formula  symmetry  case  theory  remark  result
Ca$_2$Ag$_4$Sn$_3$Ge  Amm2  -  PET-OMat-S (machine-learned potential)  -  bulk modulus K 52 GPa
Pt$_5$InGe  P4/mmm  Cu incorporated on the Pt sublattice (Cu$_{Pt}$) (12-fold site), 1 in 20  PBEsol  -  mean density of states in a window of roughly ±0.4 eV centred on E$_F$ 0.380 states/eV per atom
Cd$_3$S$_2$Te  P3m1  (11$\bar{2}$0)-oriented surface, 10.7 Å film  r2SCAN  -  theoretical minimum direct band gap 1.546 eV
La$_6$Bi$_3$SbTe$_2$  C2/m  neutral vacant Te site (Va$_{Te}$), 36-atom cell, from the pure elements  PBEsol  doubtful: it relaxed to a cell whose proportions differ from the given one's by over 8%  formation enthalpy 4.25 eV
Zn$_2$Y$_3$InGe$_2$N$_8$  C2  -  TPSSh  -  strong-absorption onset (α = 10 μm⁻¹) 3.343 eV; reflectance at 589 nm 20.66 %; n(589 nm) 2.667; imaginary part of the refractive index at 589 nm 0.003; n(193 nm) 2.175; imaginary part of the refractive index at 193 nm 1.612
PtAg$_3$  Pm$\bar{3}$m  -  HSE06  -  mean density of states in a window of roughly ±0.4 eV centred on E$_F$ 0.221 states/eV per atom
orthorhombic CuGeO$_3$  -  -  HLE16  not the ground state  max. atomic spin moment m$_s$ 0.015 μB
TaW$_2$Mo$_2$Si$_{10}$  I4/mmm  Sn incorporated on the Si sublattice (Sn$_{Si}$) (next to 5 Si, 1 Ta and 4 W), 2.5% Sn  PBEsol  -  mean density of states in a window of roughly ±0.4 eV centred on E$_F$ 0.183 states/eV per atom